Computed values

tetragonal VCrPt₆ (space group P4/mmm, tetragonal), -0.75% biaxial strain in the (001) plane / r²SCAN / density of electronic states g(E) within roughly 0.2 eV on either side of the Fermi level 0.919 states/eV per atom / spin polarization near the Fermi level 44.94 % / maximum spin magnetic moment on a single atom 3.345 μ_B / energy relative to the unstrained structure 1.844 meV atom⁻¹ / average in-plane stress (tensile positive) -2.863 GPa
orthorhombic YScTi₂V₂Ir₄ (space group C222, orthorhombic), -3% biaxial strain in the (001) plane / LDA / density of electronic states g(E) within roughly 0.2 eV on either side of the Fermi level 0.677 states/eV per atom
triclinic Sr₂Te₃ (space group P-1, triclinic) / PBEsol / V/N 35.9 Å³/atom
SrLaCu2Sn12 (space group I4/mmm) / r²SCAN / calculated density 6.637 g/cm^3 / average nearest-neighbour interatomic distance 2.957 angstrom / lattice constant a 6.525 angstrom / lattice parameter c 20.89 angstrom / mean distance between the tin site and the 5 closest atoms 3.052 angstrom